{"formula": "tetragonal Pt4Ta3", "sg": "I4/mmm, #139", "xc": "DFT-r2SCAN", "theoretical E_gap [eV]": 0.0}